Computed values

crystal, system, functional, remark, result
clean Ru(0001) surface, "tetrakis(ethylmethylamido)hafnium adsorbed on a full inhibitor layer of 3-hexyne (bound by hexyne → C6H9* + ½ H2; 3.2 per nm²), less one molecule per cell,, 1.57 nm² supercell", transition-state theory on optB88-vdW//r2SCAN+rVV10, not checked against measurements; with estimated vibrations, log10 of the rate constant for non-dissociative desorption in s⁻¹ at 150 °C 10.7; log10 of the rate constant for non-dissociative desorption in s⁻¹ at 250 °C 12.6
amorphous SiO2 with 4.1 OH per nm², "tricarbonyl(2,3-dimethylbutadiene)ruthenium adsorbed on a full inhibitor layer of trimethoxy(propyl)silane (bound by Si(nPr)(OMe)3 + H* → SiC5H13O2* + CH4O; 2.8 per nm²), 1.45 nm² cell", transition-state theory on optB88-vdW//r2SCAN+rVV10, not checked against measurements; one patch of a glass that a learned potential made; the slab has a lower form; with estimated vibrations, log10 of the rate constant for non-dissociative desorption in s⁻¹ at 150 °C 10.5; log10 of the rate constant for non-dissociative desorption in s⁻¹ at 250 °C 12.0; log10 of the rate constant for non-dissociative desorption in s⁻¹ at 350 °C 13.0
bare TiN(100), "bis(ethylcyclopentadienyl)ruthenium adsorbed on a full inhibitor layer of CF3COOH (bound by CF3COOH → C2O2F3* + ½ H2; 5.6 per nm²), less one molecule per cell,, 1.78 nm² cell", transition-state theory on rev-vdW-DF2//r2SCAN+rVV10, not checked against measurements; with estimated vibrations, log10 of the rate constant for non-dissociative desorption in s⁻¹ at 150 °C 12.6
clean W(110) surface, "tetrakis(dimethylamido)zirconium adsorbed on a full inhibitor layer of acetylacetone (enol) (bound by Hacac → C5H7O2* + ½ H2; 2.7 per nm²), 1.48 nm² supercell", transition-state theory on rev-vdW-DF2//r2SCAN+rVV10, not checked against measurements; with estimated vibrations, log10 of the rate constant for non-dissociative desorption in s⁻¹ at 150 °C 12.6
clean Pt(111) surface, "H2 adsorbed, 1.07 nm² supercell", transition-state theory on optB88-vdW//r2SCAN+rVV10, not checked against measurements; its electronic state is in doubt, log10 of the rate constant for non-dissociative desorption in s⁻¹ at 150 °C 11.2; log10 of the rate constant for non-dissociative desorption in s⁻¹ at 250 °C 11.2; log10 of the rate constant for non-dissociative desorption in s⁻¹ at 350 °C 11.2; log10 of the rate constant for non-dissociative desorption in s⁻¹ at 450 °C 11.1
hydroxylated monoclinic ZrO2 (-111) surface with a bridging OH density of 4.5 nm⁻², "bis(ethylcyclopentadienyl)ruthenium adsorbed on a full inhibitor layer of acetylacetone (enol) (bound by Hacac + OH* → C5H7O2* + H2O; 3.0 per nm²), 1.33 nm² supercell", transition-state theory on rev-vdW-DF2//r2SCAN+rVV10, not checked against measurements; with estimated vibrations, log10 of the rate constant for non-dissociative desorption in s⁻¹ at 150 °C 12.3
"amorphous Si3N4 with 4.3 NH2 and 4.3 NH per nm², carrying the product of Mo(PhEt)2 → Mo(PhEt)* + PhEt", "H2 adsorbed, 1.16 nm² supercell", transition-state theory on HSE06-D3(BJ)//r2SCAN+rVV10, not checked against measurements; one patch of a glass that a learned potential made; the precursor's own reaction is doubtful; the slab has a lower form, log10 of the rate constant for non-dissociative desorption in s⁻¹ at 150 °C 12.6; log10 of the rate constant for non-dissociative desorption in s⁻¹ at 250 °C 12.7; log10 of the rate constant for non-dissociative desorption in s⁻¹ at 350 °C 12.8; log10 of the rate constant for non-dissociative desorption in s⁻¹ at 450 °C 12.8
OH-terminated amorphous Al2O3 (7.2 OH nm⁻²), "tricarbonyl(trimethylenemethane)ruthenium adsorbed on a full inhibitor layer of aniline (bound by aniline + OH* → C6H6N* + H2O; 4.5 per nm²), less one molecule per cell,, 1.11 nm² supercell", transition-state theory on ωB97M-V//r2SCAN+rVV10, not checked against measurements; one patch of a glass that a learned potential made; the slab has a lower form; with estimated vibrations, log10 of the rate constant for non-dissociative desorption in s⁻¹ at 150 °C 12.2
"AlN(0001), with NH2 on three in four of the top Al atoms and NH3 on the rest", "(cyclopentadienyl)trimethoxohafnium adsorbed, 1.00 nm² cell", transition-state theory on r2SCAN+rVV10, not checked against measurements; the polar slab has an unscreened field, log10 of the rate constant for non-dissociative desorption in s⁻¹ at 150 °C 12.2
Si(100)-(2×1):H with one H per dimer atom, "SiH2I2 adsorbed, 1.18 nm² supercell", transition-state theory on HSE06-D3(BJ)//r2SCAN+rVV10, not checked against measurements, log10 of the rate constant for non-dissociative desorption in s⁻¹ at 150 °C 10.8; log10 of the rate constant for non-dissociative desorption in s⁻¹ at 250 °C 12.0; log10 of the rate constant for non-dissociative desorption in s⁻¹ at 350 °C 12.8
bare Mo(110), "tricarbonyl(trimethylenemethane)ruthenium adsorbed on a full inhibitor layer of butanal (bound by butanal → C4H7O* + ½ H2; 5.9 per nm²), 1.54 nm² cell", transition-state theory on optB88-vdW//r2SCAN+rVV10, not checked against measurements; with estimated vibrations, log10 of the rate constant for non-dissociative desorption in s⁻¹ at 150 °C 11.9; log10 of the rate constant for non-dissociative desorption in s⁻¹ at 250 °C 13.0
OH-terminated amorphous HfO2 (6.7 OH nm⁻²), "tetrakis(dimethylamido)hafnium adsorbed on a full inhibitor layer of hexanethiol (bound by HexSH + OH* → C6H13S* + H2O; 4.2 per nm²), 1.19 nm² supercell", transition-state theory on HSE06-D3(BJ)//r2SCAN+rVV10, not checked against measurements; one patch of a glass that a learned potential made; with estimated vibrations, log10 of the rate constant for non-dissociative desorption in s⁻¹ at 150 °C 11.7